Calculated properties

Compound & Symmetry & Case & Method & Remark & Defect formation enthalpy ΔH$_f$ [eV] \\
\hline
SnHf$_3$O$_8$ & #156 & neutral Sn-on-Hf antisite defect (SnHf) (site 3 of 3), 36-atom cell, chemical potentials of the pure elements & LDA & doubtful & 6.37 \\